At the hybrid DFT (HSE06) level, a neutral vacancy on the O sublattice in LiScC2O6 (R-3, rhombohedral) (30-atom supercell, elemental reference states) shows a defect formation energy of 4.77 eV.

At the DFT (PBEsol) level, neutral antisite Ga on the Sb sublattice (site 5 of 6) in InGa4AlSb6 (Pm, monoclinic) (24-atom supercell, elemental reference states) shows a defect formation energy of 1.03 eV.

According to DFT (r2SCAN), Si-site As in Ge8SiC (Imm2, orthorhombic) (1-in-5 replacement) has a density of states within about 0.4 eV of the Fermi level of 0.105 states/eV per atom.

According to DFT (r2SCAN), InSn3Bi(010) surface (P21/m, monoclinic) (6.0 Å thick) has a work function of 3.96 eV.

According to BEEF-vdW, Zr2Ta3Ge4(010) surface (P21/c, monoclinic) (6.9 Å thick) (remark: doubtful: it includes the strain energy of another functional's geometry) has a surface energy of 2.16 J/m2.

According to SevenNet-0 (machine-learned potential), TiPtNiZn(100) surface (I-4m2, tetragonal) (5.7 Å thick) has a surface energy of 1.22 J/m2.

At the r²SCAN+D3(BJ)-ATM level, NaLiCuF6(11-20) surface (P312, trigonal) (10.1 Å thick) shows a work function of 7.98 eV.

At the HISS level, Mo5Ir4Ni(101) surface (P4/mmm, tetragonal) (10.8 Å thick) (remark: doubtful: it includes the strain energy of another functional's geometry) shows a surface energy of 3.43 J/m2.